{"formula": "SbAs3Te6", "sg": "P21/m", "case": "(2 0 -5) surface", "xc": "r2SCAN+rVV10", "surface formation energy [J/m²]": 0.21}
{"formula": "RhAs2", "sg": "P21/c", "xc": "r2SCAN, Reuss's bound at 300 K", "r2SCAN Reuss-averaged bulk modulus at 300 K [GPa]": 141.0}
{"formula": "mitrofanovite Pt3Te4", "case": "(0001) surface", "xc": "r2SCAN+rVV10", "surface formation energy [J/m²]": 0.32}
{"formula": "Mg2CdSe3", "sg": "Cc", "xc": "r2SCANh", "ε_s": 7.4}
{"formula": "Sc3Se", "sg": "Cmcm", "case": "(0 0 1) surface", "xc": "r²SCAN", "surface formation energy [J/m²]": 1.17}
{"formula": "La2CoIrO6", "sg": "P21/c", "case": "(0 1 1) surface", "xc": "r²SCAN", "surface formation energy [J/m²]": 1.34}
{"formula": "SnS2", "sg": "Fd-3m", "case": "(210) surface", "xc": "r²SCAN", "surface formation energy [J/m²]": 0.37}
{"formula": "Ni4FeS4", "sg": "P4mm", "xc": "r²SCAN", "heat of formation [eV per atom]": -0.32}
{"formula": "Ba2HfO4", "sg": "I4/mmm", "xc": "r2SCAN0", "magnetic moment per atom [Bohr magnetons per atom]": 0.00}
{"formula": "Cu2GaAlO4", "sg": "P-3m1", "case": "(10-10) surface", "xc": "r²SCAN", "ionisation energy [eV]": 4.92}
{"formula": "Sr4Ir6O19", "sg": "I23", "xc": "r²SCAN", "shear modulus [GPa]": 37, "tensile modulus [GPa]": 100}
{"formula": "CaCu3Mn2Ru2O12", "sg": "Pn-3", "xc": "r²SCAN", "heat of formation [eV per atom]": -1.55}
{"formula": "MgTi(BO3)2", "sg": "R-3", "xc": "HSE06", "calculated minimum direct band gap [eV]": 4.69}
{"formula": "NaInCl4", "sg": "C2/m", "xc": "r2SCAN+rVV10", "mass density [g/cm³]": 3.08, "formation energy with respect to competing phases [meV atom⁻¹]": 17, "cohesive energy [eV per atom]": 3.16}
{"formula": "Bi3InS6", "sg": "R3m", "xc": "HSE06", "calculated minimum direct band gap [eV]": 1.46}
{"formula": "YMg2In3", "sg": "Cmmm", "xc": "anisotropic Eliashberg theory in r2SCAN", "anisotropic Eliashberg T_c (r2SCAN, with any spin-orbit correction) [K]": 0.0}
{"formula": "InAl2F9", "sg": "P-3c1", "case": "(10-14) surface", "xc": "r²SCAN", "surface formation energy [J/m²]": 1.04}
{"formula": "Ca3In2O6", "sg": "Pbam", "xc": "HSE06", "calculated minimum direct band gap [eV]": 3.38, "calculated electronic band gap E_g with SOC included [eV]": 3.38, "mass density [g/cm³]": 5.05, "formation energy with respect to competing phases [meV atom⁻¹]": 56}
{"formula": "Li3LaBi2", "sg": "P-3m1", "xc": "r2SCAN+rVV10", "mass density [g/cm³]": 6.60, "formation energy with respect to competing phases [meV atom⁻¹]": -32, "cohesive energy [eV per atom]": 3.24}
{"formula": "Y3C2", "sg": "P-3m1", "xc": "r2SCAN, for the best-conducting or the mean polarisation", "remark": "above a zero of ε1 at 0.60 eV that is too damped to count", "energy of the lowest-lying plasmon mode for the most conducting or the mean polarization [eV]": 12.46}
{"formula": "Ni2VAl", "sg": "Fm-3m", "xc": "r²SCAN", "magnetic moment per atom [Bohr magnetons per atom]": 0.00}
{"formula": "In3GaO6", "sg": "Ia-3", "xc": "G0W0 with the Wannier-Mott model (from r2SCAN)", "remark": "with the binding by the Wannier-Mott model", "calculated E_g^opt (G0W0+BSE) [eV]": 2.92, "lowest direct excitonic transition energy from G₀W₀ and the Bethe–Salpeter equation [eV]": 3.00}
{"formula": "Zn2SnSiAs4", "sg": "I-4", "xc": "strained cells' levels (r2SCAN, without spin-orbit coupling)", "electron deformation potential [eV]": 7.2}
{"formula": "ScNiSn", "sg": "P-62m", "xc": "r²SCAN", "shear modulus [GPa]": 64, "tensile modulus [GPa]": 162}
{"formula": "ScHf3N", "sg": "P3m1", "xc": "r²SCAN", "mean atomic volume [Å³/atom]": 18.3}
{"formula": "Nd2CoS", "sg": "R-3m", "xc": "r²SCAN", "remark": "4f moments left out", "maximum local magnetic moment [Bohr magnetons]": 1.35, "μ_0M_s [T]": 0.00, "absolute spin polarisation at the Fermi level [%]": 0.00, "E(lowest non-FM order) − E(FM) [meV per magnetic atom]": -82}
{"formula": "Ga2SeS", "sg": "P-6m2", "xc": "ensemble Monte Carlo (on r2SCAN's valleys corrected by HSE06)", "electron drift velocity reduction from E_peak to 2E_peak [%]": 13, "peak electron drift velocity [10⁷ cm/s]": 0.68, "field E at which electron v_d reaches 90% of v_max [kV/cm]": 160, "MC-simulated electron mobility μ_n along the applied field [cm²/(V s)]": 68, "average energy per electron in an electric field of 20 kV/cm [eV]": 0.040, "average electron transit velocity for the first 50 nm traveled in a 20 kV/cm field [10⁷ cm/s]": 0.12}
{"formula": "ScAgAl2", "sg": "Pnma", "case": "(001) surface", "xc": "r²SCAN", "surface formation energy [J/m²]": 1.46}
{"formula": "GaGeO3", "sg": "P-31m", "xc": "HSE06", "a-axis lattice thermal conductivity at 300 K (BTE, HSE06) [W m⁻¹ K⁻¹]": 28.71, "bb component of the lattice thermal conductivity tensor at 300 K (BTE with HSE06 force constants) [W m⁻¹ K⁻¹]": 28.71, "HSE06 lattice thermal conductivity κ_lat in the c direction at 300 K from the phonon Boltzmann equation [W m⁻¹ K⁻¹]": 20.26, "MFP below which phonons contribute 50% of κ_lat at 300 K (HSE06, BTE) [nm]": 187.8, "κ_L,avg (300 K, isotopically pure, BTE, HSE06) [W m⁻¹ K⁻¹]": 26.39, "proportion of heat-carrying phonon scattering due to 4-phonon interactions at 300 K (Peierls-Boltzmann equation, HSE06 hybrid functional) [%]": 3.1}
{"formula": "Na2Ta4O11", "sg": "R-3c", "xc": "r2SCANh", "remark": "without LO-TO splitting", "highest-frequency Γ mode without LO–TO splitting [cm-1]": 907}
{"formula": "Y2HfO5", "sg": "Cmcm", "xc": "HSE06", "a-axis lattice thermal conductivity at 300 K (BTE, HSE06) [W m⁻¹ K⁻¹]": 11.99, "bb component of the lattice thermal conductivity tensor at 300 K (BTE with HSE06 force constants) [W m⁻¹ K⁻¹]": 8.10, "HSE06 lattice thermal conductivity κ_lat in the c direction at 300 K from the phonon Boltzmann equation [W m⁻¹ K⁻¹]": 12.78, "MFP below which phonons contribute 50% of κ_lat at 300 K (HSE06, BTE) [nm]": 61.3, "κ_L,avg (300 K, isotopically pure, BTE, HSE06) [W m⁻¹ K⁻¹]": 10.98, "proportion of heat-carrying phonon scattering due to 4-phonon interactions at 300 K (Peierls-Boltzmann equation, HSE06 hybrid functional) [%]": 4.7}
{"formula": "P2S3", "sg": "Pnma", "xc": "HSE06+D3", "calculated minimum direct band gap [eV]": 1.32, "mass density [g/cm³]": 2.77, "formation energy with respect to competing phases [meV atom⁻¹]": 155}